At the PBEsol ΔSCF on r²SCAN+rVV10 geometries level, an N atom (in C2H6N; bonded to 2 C, and to Ta of the surface) of reacted Sn(NMe2)4 (split into C6H18N3Sn (on Ta) and C2H6N (on Ta)) on distorted cubic TaN(100) without adsorbates (adsorbate coverage of 0.65 per nm²) (remark: its lab check passed, but had no case like this; the thin slab distorts; the surface is metastable, as it has a lower form; the slab is probably too thin, so it may be 0.4 eV off; other products may be lower) shows a core-level N 1s binding energy (from the Fermi level, calibrated to one measured line) of 398.34 eV and a core-level N 1s binding-energy shift (relative to the substrate's own line) of -0.29 eV.
According to PBEsol, the band of the antisymmetric C-H stretch of CH3 bonded to Ga (4 modes per cell) at the reacting site after the step Ga(CH3)3(g) → Ga(CH3)2* + CH3* (at two bonded surface atoms (bare Si and bare Si)) on otherwise hydrogen-terminated Si(110) surface (computational cell 1.3 nm² in area) (remark: the product may have lower forms) has a mean length of the stretching bonds of 1.103 Å.
According to HSE06 on r²SCAN geometries, an O atom (bonded to 2 In, 1 Ga and 1 Zn; 2.68 Å from the defect) at an O vacancy (charge 0; the missing O was bonded to 3 In and 1 Ga; nearest metals In at 1.5 Å, Ga at 1.8 Å, In at 2.3 Å, In at 2.4 Å and Zn at 3.0 Å) in amorphous 3:1:2 indium-gallium-zinc oxide (remark: such values missed their lab check; a learned potential made the glass; it may ionize in a larger cell) has a quadrupole coupling C_Q of ¹⁷O of -4.36 MHz.
According to rev-vdW-DF2, the reaction NiCp(NO)(g) + 3/2 chd(g) → Ni(s) + 3/2 C6H6(g) + CpH(g) + 1/2 N2(g) + H2O(g) (chd: 1,3-cyclohexadiene) (remark: this method missed its lab check, putting depositions too far uphill) has an electronic reaction energy of -2.63 eV, a reaction free energy with each gas at 1 bar (200 °C) of -3.70 eV, a reaction free energy with each gas at 1 bar (300 °C) of -3.91 eV and a reaction free energy with each gas at 1 bar (400 °C) of -4.11 eV.